DFT-HSE06 run on SmCuPb (space group P63mc) (remark: 4f levels left out) finished: calculated E_gap = 0.00 eV
DFT-HSE06 run on orthorhombic CdZr2TeO8 (space group Cmmm) finished: calculated E_gap = 3.80 eV
DFT-HSE06 run on tetragonal CsRb2Ag2Cl7 (space group I4/mmm) finished: calculated E_gap = 0.00 eV
DFT-HSE06 run on rhombohedral CsHgCo2Br8 (space group R-3) finished: calculated E_gap = 0.00 eV
DFT-r2SCAN run on orthorhombic Mg6AgZn5 (space group Cmmm) finished: calculated E_gap = 0.00 eV
DFT-r2SCAN run on Sr3AgSi2 (space group Pnma) finished: calculated E_gap = 0.00 eV
DFT-HSE06 run on monoclinic CaAl2F8 (space group C2/c) finished: calculated E_gap = 9.78 eV
DFT-HSE06 run on trigonal LiMgInCl6 (space group P-31c) finished: calculated E_gap = 5.02 eV